First-principles data

HSE06 on r2SCAN geometries predicts that an O atom (bonded to 3 Ga at 1.83 to 1.95 Å) (the 2nd highest in coupling of 3 such) in amorphous ternary oxide containing gallium and zinc in a mole ratio of 5 to 1 (sample 4, generated by quenching, no defect introduced) (remark: such values missed their lab check; a learned potential made the glass) has a quadrupole coupling C_Q of ¹⁷O of 5.40 MHz. r²SCAN predicts that an O atom (bonded to 1 In and 2 Ga; 3.06 Å from the defect) at an O vacancy (charge +2; the missing O was bonded to 2 Ga; nearest metals Ga at 1.9 Å, Ga at 2.7 Å, Ga at 2.8 Å, In at 2.8 Å and Ga at 3.1 Å) in amorphous ternary oxide containing indium and gallium in a mole ratio of 1 to 2 (remark: such values missed their lab check; a learned potential made the glass) has a quadrupole coupling C_Q of ¹⁷O of 4.79 MHz and a field-gradient asymmetry η of 0.39. LAK on r2SCAN geometries predicts that an O atom (neighbours In at 2.14 Å (which has 5 O), In at 2.18 Å (6 O), In at 2.18 Å (6 O), In at 2.37 Å (6 O); 3.35 Å from the defect) at an O vacancy (charge +2; the missing O was bonded to 2 In and 1 Zn; nearest metals Zn at 2.1 Å, In at 2.5 Å, In at 2.5 Å, Zn at 2.6 Å and In at 3.4 Å) in amorphous In-Zn oxide (In:Zn = 5:1) (remark: such values missed their lab check; a learned potential made the glass) has a quadrupole coupling C_Q of ¹⁷O of -1.40 MHz and a field-gradient asymmetry η of 0.23. r²SCAN predicts that an O atom (bonded to 3 In and 1 Zn; 3.25 Å from the defect) at interstitial H (charge -1; as H on metal; nearest metals Ga at 1.6 Å, In at 2.1 Å, In at 2.9 Å, Zn at 3.4 Å and Ga at 3.7 Å) in amorphous indium gallium zinc oxide with an atomic ratio of In:Ga:Zn = 2:1:3 (remark: such values missed their lab check; a learned potential made the glass; usually not the lowest form at this charge; includes a lasting rearrangement of the glass; the sign means little, as η is near 1) has a quadrupole coupling C_Q of ¹⁷O of 4.11 MHz and a field-gradient asymmetry η of 0.92.